DFT results

| Crystal | Symmetry | Case | lab value | Functional | Remark | Result |
|---|---|---|---|---|---|---|
| Sc₃RhGa₂ | No. 123 | neutral V_Ga defect, 24 atoms per supercell | - | HISS | - | N(E) within ~0.4 eV of EF 0.361 states/eV per atom |
| PdBiSe | No. 156 | neutral Nᵢ defect, 27 atoms per supercell | - | rev-vdW-DF2 | - | N(E) within ~0.4 eV of EF 0.460 states/eV per atom |
| Sr₂Zn₃Al₄Si | No. 115 | neutral Siᵢ defect, 30 atoms per supercell | - | r2SCAN-L | - | N(E) within ~0.4 eV of EF 0.319 states/eV per atom |
| CaPt₃P | No. 107 | - | - | r²SCAN | - | N(E) within ~0.4 eV of EF 0.473 states/eV per atom |
| HfTi₃Zn₈ | No. 156 | - | - | AM05 | - | N(E) within ~0.4 eV of EF 0.847 states/eV per atom; spin polarization near EF -4.73 %; maximum local spin moment 0.932 Bohr magnetons |
| YMn₂Ge₂ | No. 69 | - | YMn2Ge2 (I4/mmm): ordered moment 2.95 μB (for Mn) | LDA | - | N(E) within ~0.4 eV of EF 0.678 states/eV per atom; spin polarization near EF -5.69 %; maximum local spin moment 1.832 Bohr magnetons |
| PbNbO₃ | No. 221 | neutral V_O defect, 40 atoms per supercell | - | OFR2 | - | N(E) within ~0.4 eV of EF 0.303 states/eV per atom |
| Pt₅AlSi | No. 123 | - | - | HSE06 | - | N(E) within ~0.4 eV of EF 0.324 states/eV per atom |
| Mg3Rh2NiIn3 | P-62m | neutral Ni-on-Rh antisite, 27-atom cell | - | SOGGA | - | N(E) within ~0.4 eV of EF 0.485 states/eV per atom |
| Hf₂Ge | No. 140 | - | - | WC | - | N(E) within ~0.4 eV of EF 0.446 states/eV per atom |
| Sc4CBi2 | I4/mmm | - | - | PBEsol | doubtful: it relaxed to a cell whose proportions differ from the given one's by over 8% | N(E) within ~0.4 eV of EF 0.732 states/eV per atom |
| Ti₅Ru₄Al | No. 123 | - | - | r²SCAN | - | N(E) within ~0.4 eV of EF 0.542 states/eV per atom |
| Ir₂RhGa₆ | No. 164 | Cd_Ga defect (next to 4 Ir), 1 out of 24 | - | HSE06 | - | N(E) within ~0.4 eV of EF 0.354 states/eV per atom |
| PdCu₅Zn₆ | No. 12 | Au_Zn defect (next to 6 Cu, 2 Pd and 4 Zn), 1 out of 18 | - | OFR2 | - | N(E) within ~0.4 eV of EF 0.277 states/eV per atom |
| Pd₄Zn₂GaSn | No. 123 | neutral V_Zn defect (14-fold site), 32 atoms per supercell | - | r²SCAN | - | N(E) within ~0.4 eV of EF 0.363 states/eV per atom |
| Ag2ZnGeTe4 | I-42m | - | - | HSE03 | - | N(E) within ~0.4 eV of EF 0.075 states/eV per atom |
| Ta₂NbB₆ | No. 162 | - | - | HSE06 | - | N(E) within ~0.4 eV of EF 0.269 states/eV per atom |
| A15 Nb₃Ge | No. 223 | Sc_Ge defect, 1 out of 8 | - | r²SCAN | - | N(E) within ~0.4 eV of EF 0.950 states/eV per atom |
| TiNi₂CuAl₂ | No. 38 | neutral Bᵢ defect, 24 atoms per supercell | - | r2SCAN+rVV10 | - | N(E) within ~0.4 eV of EF 0.604 states/eV per atom |
| RhBi₂ | No. 2 | neutral V_Rh defect (site 2 of 2), 24 atoms per supercell | - | PBEsol | - | N(E) within ~0.4 eV of EF 0.405 states/eV per atom |
| YSc₂Al | No. 123 | - | - | HSE06 | - | N(E) within ~0.4 eV of EF 1.021 states/eV per atom |
| Zr₂TaC₂ | No. 15 | neutral Zrᵢ defect, 30 atoms per supercell | - | r2SCAN+SOC | - | N(E) within ~0.4 eV of EF 0.352 states/eV per atom |
| Y₂IrNi | No. 225 | - | - | r²SCAN | - | N(E) within ~0.4 eV of EF 0.527 states/eV per atom |
| Ag₅Al₇ | No. 10 | Si_Al defect (next to 7 Ag and 5 Al), 1 out of 14 | - | LDA | - | N(E) within ~0.4 eV of EF 0.321 states/eV per atom |
| SrCa₂Au | No. 123 | neutral V_Sr defect, 32 atoms per supercell | - | LDA | - | N(E) within ~0.4 eV of EF 0.936 states/eV per atom |
| ScAl2 | P63/mmc | - | - | HSE06 | - | N(E) within ~0.4 eV of EF 0.460 states/eV per atom |
| Ta₂PdSe₆ | No. 12 | neutral Pd_Se defect (site 3 of 3), 27 atoms per supercell | - | HSE06 | doubtful: the average over energy may be far from the value at the Fermi level itself, and can even change the other way | N(E) within ~0.4 eV of EF 0.105 states/eV per atom |
| Ti₆WIr₅ | No. 65 | neutral V_Ir defect (site 2 of 3), 36 atoms per supercell | - | vdW-DF2 | - | N(E) within ~0.4 eV of EF 0.807 states/eV per atom |
| SnSi3C | R3m | neutral Si vacancy (site 1 of 6), 40-atom cell | - | HSE03 | - | N(E) within ~0.4 eV of EF 0.133 states/eV per atom |
| Ta₂W₃Mo₂ | No. 12 | neutral Ta_W defect (14-fold site), 28 atoms per supercell | - | OFR2 | - | N(E) within ~0.4 eV of EF 0.567 states/eV per atom |
| ScZr3Sb2P2 | Cm | - | - | r²SCAN | - | N(E) within ~0.4 eV of EF 0.441 states/eV per atom |
| Nb₃Te₄ | No. 176 | Au_Nb defect, x_Au = 8.33% | - | r2SCAN+D3(BJ) | - | N(E) within ~0.4 eV of EF 0.395 states/eV per atom |